Calculated properties

According to r2SCAN, Se_P in BaMg2P2 (space group I4/mmm) (1-in-18 replacement) (remark: doubtful) has a substitution energy of -0.53 eV. At the HSE06 level, Rh substituting for V (12-fold site) in V5Se4 (space group I4/m) (1 in 15) (remark: doubtful: the cell isn't fully relaxed) shows a substitution energy of 0.08 eV. At the r2SCAN level, Te_S (site 4 of 4) in Hg2ZnS2Se (space group Cm) (1-in-12 replacement) shows a substitution energy of 0.57 eV. According to PBEsol, Cl_Se in K2Sc2Bi2Se (space group I4/mmm) (1-in-5 replacement) has a substitution energy of -0.04 eV. According to PET-OMat-S (machine-learned potential), Pt_Pd in Sc3Pd2Zn7 (space group C2/m) (1-in-6 replacement) has a substitution energy of -0.30 eV. At the r2SCAN level, Cu_Mn (site 2 of 2) in MnSb2Te4 (manganese antimony telluride) (space group P-1) (1-in-4 replacement) (remark: not the ground state; doubtful: it includes the strain energy of another functional's geometry) shows a substitution energy of 1.48 eV. At the HSE06 level, Cu substituting for Pt (site 2 of 3) in Pt5Al (space group C2/m) (1 in 30) shows a substitution energy of -0.06 eV. At the HSE06 level, Ge_As in NiAs-type aluminum arsenide (1-in-36 replacement) (remark: doubtful: it includes the strain energy of another functional's geometry) shows a substitution energy of 1.43 eV. According to PET-OMat-S (machine-learned potential), Sc substituting for Zr (next to 3 S and 3 Se) in a sheet of Zr2TiS3Se3 (1 in 6) has a substitution energy of 0.13 eV. According to SOGGA11, Sn_Ge (site 2 of 3) in La2Pd3ZnGe4 (space group C222) (1-in-12 replacement) (remark: doubtful: it includes the strain energy of another functional's geometry) has a substitution energy of -0.01 eV. At the r²SCAN+rVV10 level, Se substituting for Te in TeO2 (space group C2/c) (1 in 8) shows a substitution energy of 1.37 eV. According to BEEF-vdW, Re substituting for Co in PtCoO2 (space group R-3m) (1 in 7) (remark: doubtful: it includes the strain energy of another functional's geometry) has a substitution energy of 1.75 eV.